compound & symmetry & theory & result \\
\hline
Sr6Mg23 & Fm-3m & DFT-r2SCAN & vibrational Helmholtz free energy at 50 K 28 meV atom⁻¹; vibrational Helmholtz free energy at 100 K 24 meV atom⁻¹; vibrational Helmholtz free energy at 200 K 4 meV atom⁻¹; vibrational Helmholtz free energy at 298 K -27 meV atom⁻¹; vibrational Helmholtz free energy at 600 K -165 meV atom⁻¹; vibrational Helmholtz free energy at 1000 K -409 meV atom⁻¹ \\
ErSeI & Pmmn & r²SCAN and r²SCAN+rVV10 & ωLO,max 228 cm-1 \\
Mg(HSeO3)2 & P21/c & DFT-r2SCAN & per-axis u_rms of H at T = 0 K 12.4 pm; per-axis u_rms of H at T = 300 K 15.0 pm; per-axis u_rms of O at T = 0 K 6.5 pm; per-axis u_rms of O at T = 300 K 11.9 pm; per-axis u_rms of Mg at T = 0 K 5.3 pm; per-axis u_rms of Mg at T = 300 K 9.2 pm \\
Mg6HfO8 & Fm-3m & DFT-r2SCAN & formation energy per atom -3.02 eV/atom \\